Simulation summary

orthorhombic Ag2CrO4 | HSE | theoretical band gap 2.93 eV [experiment: band gap 1.75 eV]
O6 W1 Zn3 (R3, No. 146) | HSE | theoretical band gap 4.10 eV
calcite-type InBO3 | evGW0 | theoretical band gap 5.82 eV [experiment: band gap 5.3 eV (calcite type, powder)]
MgCd4Be3Te8 (P-4) | r²SCAN+rVV10 | theoretical band gap 2.16 eV
Ac2 S3 (Pnma, No. 62) | HSE | theoretical band gap 1.96 eV
Cu2CdGeTeSe3 (Cm) | HSE06 with spin-orbit coupling | theoretical band gap 0.67 eV
Bi1 Ge1 I1 Se2 (R3m, No. 160) | HSE | theoretical band gap 1.60 eV
Ag2 Lu4 Na3 O10 Y1 (P-3m1, No. 164) | HSE | theoretical band gap 3.93 eV